rev-vdW-DF2 gives H2O adsorbed on N(CH3)2-precovered Mo(110) with 4.5 N(CH3)2 per nm² (1.12 nm² cell) (remark: this method missed its lab check on clean surfaces) an energy of adsorption (negative = exothermic) of -0.25 eV.
RPBE//rev-vdW-DF2 gives HCOOH on Ru(0001) with 0.6 p-cymene nm⁻² preadsorbed (1.59 nm² cell, cymene: p-cymene) (remark: the same calculation in rev-vdW-DF2 missed its lab check on clean surfaces) an energy of adsorption (negative = exothermic) of -0.07 eV.
rev-vdW-DF2 gives SiH2Cl2 adsorbed on the Ni/Si-terminated (111) surface of NiSi precovered with 1.9 Me-amd per nm² (1.54 nm² cell, Me-amd: N,N'-dimethylacetamidinate) (remark: this method missed its lab check on clean surfaces; an adsorbed state may be short-lived; the search may have missed a lower arrangement of the layer) an energy of adsorption (negative = exothermic) of -0.57 eV.
rev-vdW-DF2 predicts that HCN* on Al/Ru-terminated RuAl(110) (remark: this method missed its lab check) has an energy of adsorption (negative = exothermic) of -2.29 eV and a formation energy relative to CH4(g), NH3(g) and H2(g) of 0.92 eV.
ωB97M-V//r2SCAN+rVV10 predicts that MeSH adsorbed on bare monoclinic ZrO2(-111) (coverage 0.75 per nm², intact) (remark: not checked against measurements; at best metastable, as a reacted form is lower in r2SCAN+rVV10) has an adsorption energy, defined as E(adsorbate/surface) − E(surface) − E(free adsorbate) of -1.02 eV.
r2SCAN+rVV10 gives Mo(CO)6 on fluorinated r-TiO2(110) with terminal and bridging F densities of 5.2 and 5.2 nm⁻² (coverage 0.87 per nm², intact) (remark: not checked against measurements; the gap nearly closes, so it's sensitive to the cell and method; depends on the slab's thickness; the surface is metastable, as it has a lower form) an adsorption energy, defined as E(adsorbate/surface) − E(surface) − E(free adsorbate) of -0.50 eV.
vdW-DF2 gives TMSDMA on the clean Ag(111) surface (coverage 0.87 per nm², intact) (remark: the same calculation in r2SCAN+rVV10 missed its lab check) an adsorption energy, defined as E(adsorbate/surface) − E(surface) − E(free adsorbate) of -0.57 eV.
r2SCAN+rVV10//rev-vdW-DF2 gives Si2Cl6 on CoSi2(111), Si termination, precovered with 3.4 (Cp) per nm² (1.49 nm² cell) (remark: the same calculation in rev-vdW-DF2 missed its lab check on clean surfaces; the search may have missed a lower arrangement of the layer) an energy of adsorption (negative = exothermic) of -0.62 eV.